{"compound": "V3Mo2Ru", "space_group": "P4/mmm", "method": "r2SCAN meta-GGA", "phonon-limited resistivity at 300 K [μΩ cm]": 11}
{"compound": "Ga₃ScN₃As", "space_group": "P3m1", "method": "r2SCAN meta-GGA", "density of states within about 0.2 eV of the Fermi level [states/eV per atom]": 0.051}